Simulation summary

When BaZrSe3 [Pnma] is calculated with rVV10 (remark: doubtful: it includes the strain energy of another functional's geometry), the formation enthalpy is -1.68 eV atom⁻¹.

We ran rev-vdW-DF2 on Janus SnSSe [P3m1] and found that its formation enthalpy is -0.38 eV atom⁻¹.

We ran GGA-PBEsol on Pb₂SnHfO₆ [#160] and found that its formation enthalpy is -2.03 eV atom⁻¹.

When Pt5Co3Al8 [Pmmm] is calculated with r²SCAN (remark: doubtful: it includes the strain energy of another functional's geometry), the formation enthalpy is -0.86 eV atom⁻¹.

We ran r²SCAN+rVV10 on SnMoSe4 [P-3m1] (remark: doubtful: it includes the strain energy of another functional's geometry) and found that its formation enthalpy is -0.37 eV atom⁻¹.

We ran GGA-PBEsol on Ga₅As₄Sb [#119] and found that its formation enthalpy is -0.26 eV atom⁻¹.

When AuSn₈Sb [#21] is calculated with vdW-DF-cx (remark: doubtful: it includes the strain energy of another functional's geometry), the formation enthalpy is -0.01 eV atom⁻¹.

We ran PET-OMAD-S (machine-learned potential) on B₃P₂N [#36] and found that its formation enthalpy is -0.49 eV atom⁻¹.